DFT results

* Sc₂AuAl₃ [R-3m], neutral C in an interstitial position, 24-atom simulation cell: r2SCAN+SOC density of states within about 0.4 eV of the Fermi level 0.539 states/eV per atom
* Nb, Ba at a substitutional site, 3.12% Ba doping: DFT-HSE06 density of states within about 0.4 eV of the Fermi level 1.092 states/eV per atom
* B2 RuAl, Sc-for-Ru substitution, 1 out of 16: DFT-HSE06 density of states within about 0.4 eV of the Fermi level 0.505 states/eV per atom
* Mg₂Pt₅Sb [Pbam], Sn-for-Sb substitution, 1 out of 4: SG4 density of states within about 0.4 eV of the Fermi level 0.327 states/eV per atom
* Zr₂InSn [P4/mmm], Tl-for-In substitution, 1 out of 8: DFT (LDA) density of states within about 0.4 eV of the Fermi level 0.588 states/eV per atom
* ZnGeH₆ [R-3], Li-for-Zn substitution, 1 out of 4: PBEsol+SOC density of states within about 0.4 eV of the Fermi level 0.117 states/eV per atom
* NiGe [P4/nmm], Fe-for-Ni substitution, 1 out of 16: DFT-PBEsol density of states within about 0.4 eV of the Fermi level 0.303 states/eV per atom
* Ti2PtPd [Cmmm], neutral Pt-on-Ti antisite, 32-atom cell: DFT-HSE06 density of states within about 0.4 eV of the Fermi level 0.775 states/eV per atom
* Ta₂Si [I4/mcm], Cd-for-Ta substitution, 1 out of 16: MS-PBEl density of states within about 0.4 eV of the Fermi level 0.550 states/eV per atom
* La₄P₃F [Cmmm]: DFT-HSE06 density of states within about 0.4 eV of the Fermi level 0.331 states/eV per atom
* ScSbSeTe₂ [C2/m]: r2SCAN+D3(BJ) density of states within about 0.4 eV of the Fermi level 0.183 states/eV per atom
* Ti₃NbC₂N₂ [Cmmm], neutral Ti vacancy (next to 2 C and 4 N), 32-atom simulation cell: DFT (LDA) density of states within about 0.4 eV of the Fermi level 0.302 states/eV per atom
* CrZrTaC₃ [Imm2]: MVS density of states within about 0.4 eV of the Fermi level 0.313 states/eV per atom, spin polarisation near the Fermi level 45.60 %, largest spin moment on one atom 2.533 μB
* La₂RhSi₃ [P6/mmm]: N12 density of states within about 0.4 eV of the Fermi level 0.454 states/eV per atom
* Hf₃NbN₄ [R-3m], Bi-for-Nb substitution, 1 out of 4: rev-vdW-DF2 density of states within about 0.4 eV of the Fermi level 0.323 states/eV per atom
* La₃Co₃Ni₃As₅P [P2], far configuration: DFT-HSE06 density of states within about 0.4 eV of the Fermi level 0.358 states/eV per atom
* Sc2CuSe [P21/m], Te substituting for Se, 1 in 8: DFT-r2SCAN density of states within about 0.4 eV of the Fermi level 0.675 states/eV per atom
* NbSnS₂Se₂ [P-3m1], Fe-for-Sn substitution, 1 out of 4: optB88-vdW density of states within about 0.4 eV of the Fermi level 0.485 states/eV per atom, largest spin moment on one atom 1.385 μB
* SrMgAgZn [R3m], neutral Mg-on-Ag antisite defect, 32-atom simulation cell: SG4 density of states within about 0.4 eV of the Fermi level 0.569 states/eV per atom
* RhCoCu₂Al₆ [P3m1], neutral Rh-on-Al antisite defect (next to 6 Al, 3 Co, 1 Cu and 1 Rh), 30-atom simulation cell: DFT-PBEsol density of states within about 0.4 eV of the Fermi level 0.452 states/eV per atom
* BaSrPd2P2 [P-3m1], S substituting for P, 1 in 8: BEEF-vdW (remark: doubtful) density of states within about 0.4 eV of the Fermi level 0.510 states/eV per atom
* Ag₂CuSnSe₄ [I-42m], neutral Cu-on-Ag antisite defect, 32-atom simulation cell: DFT (LDA) density of states within about 0.4 eV of the Fermi level 0.487 states/eV per atom
* BaSrPt₈B₂ [P6/mmm], C-for-B substitution, 1 out of 6: DFT-PBEsol density of states within about 0.4 eV of the Fermi level 0.490 states/eV per atom
* D024 TiPd₃ [P6₃/mmc], Au-for-Pd substitution (site 1 of 2), 8.33% Au doping: DFT-r2SCAN density of states within about 0.4 eV of the Fermi level 0.627 states/eV per atom